Computed values

Q: What does WC give for body-centered cubic platinum?
A: The density of states within about 0.2 eV of the Fermi level is 0.954 states/eV per atom and the mean Fermi velocity is 6.896 10⁵ m/s.

Task: estimate the PET-MAD-S 1.6 (machine-learned potential) result for ScAlPAs in I41md.
Answer: lowest optical phonon at the zone centre (negative if imaginary) -58.61 cm⁻¹

Task: estimate the AM05 result for PbGeSO6 in P312.
Answer: volume 12 Å³ per atom

Q: What does MACE-MPA-0 (machine-learned potential) give for NaBi2TaO6 in R3 (R3 atomic arrangement with 100% mixed pairs)?
A: The volume is 15 Å³ per atom.

Task: estimate the LDA result for Pb4SiC3 in P-6m2.
Answer: density of states within about 0.2 eV of the Fermi level 0.458 states/eV per atom

Task: estimate the AK13 result for ordered Ga0.2Al0.8P0.4As0.6 in R3m (+5.4% shear deformation between [11-20] and [0001]).
Answer: calculated band gap 2.3 eV

Task: estimate the SevenNet-l3i5 (machine-learned potential) result for CoNi5Te8 in F-43m.
Answer: shear modulus (Hill average) 20.04 GPa, Young's modulus (Hill average) 55.97 GPa, elastic constant C11 123.9 GPa, elastic constant C12 73.47 GPa, elastic constant C44 17.19 GPa and Poisson's ratio (Hill average) 0.397

Task: estimate the PBEsol+DMFT result for VRu2WN4 in P3m1.
Answer: largest lasting moment of a d shell in the paramagnet 0.361 μB, largest instantaneous moment of a d shell 1.707 μB and mass enhancement of the quasiparticles 1.228

Task: estimate the HLE17 result for HfMoZr4N6 in Pm (uniaxial [001] strain of +1.2%).
Answer: density of states within about 0.4 eV of the Fermi level 0.358 states/eV per atom

Q: What does LDA give for Ruddlesden-Popper K3Zn2F7?
A: The formation energy is -3.0 eV per atom.

Task: estimate the rVV10 result for C15 NbCr2 in Fd-3m (at 4.5 GPa).
Answer: density of states within about 0.2 eV of the Fermi level 1.180 states/eV per atom

Q: What does GW (G₀W₀@HSE06) give for ordered Sc2Te0.5Se2.5 in C2?
A: The onset of strong absorption (10 per μm) is 2.684 eV, the reflectance at 589 nm is 30.11 %, the refractive index at 589 nm is 3.432, the extinction coefficient at 589 nm is 0.001, the refractive index at 193 nm is 2.033 and the extinction coefficient at 193 nm is 2.066.